| Compound | Space group | Method | Electron-phonon coupling strength calculated with r2SCAN at a hole concentration of 0.1 per atom | ω<sub>log</sub> (r2SCAN, 0.1 holes/atom) [meV] | Anisotropic T<sub>c</sub> at a doping of 0.1 holes per atom (r2SCAN) [K] | r2SCAN superconducting transition temperature at a doping of 0.1 holes per atom [K] |
|---|---|---|---|---|---|---|
| orthorhombic Cu<sub>2</sub>GeTeS<sub>2</sub> | Imm2 | r²SCAN | 0.26 | 14.4 | 0.0 | 0.0 |
| wurtzite GaN | P63mc | r²SCAN | 0.19 | 33.7 | 0.0 | 0.0 |
| monoclinic SnCdAg<sub>2</sub>Te<sub>3</sub>S | Cm | r²SCAN | 0.28 | 6.4 | 0.0 | 0.0 |
| tetragonal HgCuAgGeTe<sub>4</sub> | I-4 | r²SCAN | 0.32 | 7.0 | 0.0 | 0.0 |
| orthorhombic CuSbS | Pnma | r²SCAN | 0.23 | 10.4 | 0.0 | 0.0 |
| trigonal HoLi<sub>3</sub>P<sub>2</sub> | P-3m1 | r²SCAN | 0.23 | 25.7 | 0.0 | 0.0 |
| monoclinic bismuth diselenide | C2/m | r²SCAN | 0.75 | 6.4 | 3.1 | 2.8 |
| monoclinic Ge<sub>3</sub>As<sub>2</sub>P | C2/m | r²SCAN | 0.36 | 12.5 | 0.3 | 0.3 |
| tetragonal ordered Mg<sub>0.5</sub>Hg<sub>0.5</sub>SnP<sub>2</sub> | I-4 | r²SCAN | 0.39 | 11.3 | 0.3 | 0.3 |
| monoclinic SnZnCu<sub>2</sub>Te<sub>2</sub>S<sub>2</sub> | C2 | r²SCAN | 0.25 | 11.8 | 0.0 | 0.0 |
| BiAsTeSe2 | R3m | r²SCAN | 0.69 | 6.9 | 2.7 | 2.5 |
| orthorhombic CdCu<sub>2</sub>SiTe<sub>2</sub>Se<sub>2</sub> | Fmm2 | r²SCAN | 0.24 | 9.7 | 0.0 | 0.0 |
| trigonal Be<sub>2</sub>CaAs<sub>2</sub> | P-3m1 | r²SCAN | 0.40 | 23.9 | 1.0 | 0.9 |
| wurtzstannite HgCu<sub>2</sub>GeS<sub>4</sub> | - | r²SCAN | 0.21 | 13.1 | 0.0 | 0.0 |
| orthorhombic BeCdS<sub>2</sub> | Pna2<sub>1</sub> | r²SCAN | 0.45 | 21.1 | 1.4 | 1.4 |
| rhombohedral Ag<sub>3</sub>TbTe<sub>3</sub> | R-3 | r²SCAN | 0.25 | 7.3 | 0.0 | 0.0 |